Y2NiZn [P4/mmm, no. 123], (110) face, slab thickness = 12.1 Å by DFT (LDA) => E_vac − E_F 3.56 eV
In5Sn2Bi5 [C2/m], Ge substituting for Bi (12-fold site), 1 in 15 by DFT-PBEsol => density of states within about 0.4 eV of the Fermi energy 0.524 states/eV per atom